Simulation summary

Formula; Space group; System; Functional; Remark; Result; observed
SnSi5C6; C2; +1.6% biaxial strain in the (100) plane; DFT-r2SCAN; -; "hole mass (harmonic mean over directions) 0.476 m_e; energy relative to the unstrained cell 8.934 meV/atom; mean in-plane stress, positive in tension 7.956 GPa"; -
SnSi7C8; Pm; [010]–[100] shear strain: +3%; GFN1-xTB (tight binding); -; "hole mass (harmonic mean over directions) 1.134 m_e; energy relative to the unstrained cell 4.055 meV/atom; shear stress 3.763 GPa"; -
AlCl3; -; free-standing 2D crystal, strained +1% along both in-plane axes; GLLB-SC; doubtful; hole mass (harmonic mean over directions) 2.328 m_e; -
Cu2GaAlSe4; I-4; -1.5% uniaxial strain along [001]; DFT-PBE; -; hole mass (harmonic mean over directions) 0.187 m_e; -
Ca6As2Cl3Br3; Pmmm; biaxially strained by -4.5% in the (001) plane, cell otherwise fixed; DFT-PBEsol; -; "hole mass (harmonic mean over directions) 0.312 m_e; energy relative to the unstrained cell 45.98 meV/atom; mean in-plane stress, positive in tension -6.476 GPa"; -
Ga2Al2SnO8; C2/m; +3% uniaxial strain along [001]; revPBE; doubtful; hole mass (harmonic mean over directions) 2.787 m_e; -
Cs2TlGaI3F3; R3m; -; DFT-PBE; doubtful; hole mass (harmonic mean over directions) 0.925 m_e; -
Ba2AlTaO6; P4/mmm; biaxially strained by +2% in the (100) plane, cell otherwise fixed; vdW-DF-C09; doubtful; hole mass (harmonic mean over directions) 1.380 m_e; -
RbKNb2O6; P4/mmm; -; DFT-PBEsol; doubtful; hole mass (harmonic mean over directions) 1.538 m_e; -
W4S3Se5; P3m1; +1% biaxial strain in the (0001) plane; DFT (LDA); -; hole mass (harmonic mean over directions) 0.825 m_e; -
InGaP2; P-4m2; constrained to the InAlP2 lattice; DFT (LDA); -; hole mass (harmonic mean over directions) 0.156 m_e; -
Cd3Zn3S5Se; Cm; -; optB88-vdW; -; hole mass (harmonic mean over directions) 0.358 m_e; -
InS; -; sheet, +2.4% uniaxial strain along a shortest lattice vector, other dimensions held; PBE+D3(BJ)+SOC; doubtful; hole mass (harmonic mean over directions) 3.791 m_e; -
Zr2S3Se; -; sheet, -0.8% biaxial strain in its plane; DFT-PBEsol; -; "hole mass (harmonic mean over directions) 0.399 m_e; energy relative to the unstrained cell 1.793 meV/atom; mean in-plane stress, positive in tension -0.935 N/m"; -
CdI2; -; free-standing 2D crystal; DFT-PBEsol; -; hole mass (harmonic mean over directions) 0.704 m_e; -
SrCaO2; Pnma; -; DFT-PBEsol; -; "hole mass (harmonic mean over directions) 1.279 m_e; energy relative to the P-6m2 structure -21.19 meV/atom"; -
Ta3N5; Imm2; ε_biax = +1.5% in the (001) plane; GLLB-SC; -; hole mass (harmonic mean over directions) 1.341 m_e; -
YScAlN3; Imm2; under 4 GPa; DFT-PBEsol; -; hole mass (harmonic mean over directions) 0.419 m_e; -
wurtzite CdS; P63mc; -2.4% biaxial strain in the (11-20) plane; DFT-PBEsol; -; "hole mass (harmonic mean over directions) 0.336 m_e; energy relative to the unstrained cell 7.226 meV/atom; mean in-plane stress, positive in tension -1.736 GPa"; unstrained CdS (P63mc): hole mass 0.8 m_e (density-of-states)
corundum-type Rh2O3; -; ε_biax = +0.5% in the (10-10) plane; revTPSS; -; hole mass (harmonic mean over directions) 2.553 m_e; -
AlB7N8; Cmm2; -3% uniaxial strain parallel to [001]; PBE+D3(BJ); -; "hole mass (harmonic mean over directions) 2.518 m_e; energy relative to the unstrained cell 18.79 meV/atom; uniaxial stress, positive in tension -21.17 GPa"; -
PbSnI4; R-3m; ε_biax = +1.5% in the (0001) plane; optB88-vdW; -; "hole mass (harmonic mean over directions) 0.884 m_e; energy relative to the unstrained cell 1.554 meV/atom; mean in-plane stress, positive in tension 0.373 GPa"; -
ScCu2GaO4; P-3m1; under 3 GPa; DFT-PBE; doubtful; hole mass (harmonic mean over directions) 1.096 m_e; -
PbSrHf2O6; I-42m; -; DFT-PBE; doubtful; hole mass (harmonic mean over directions) 2.036 m_e; -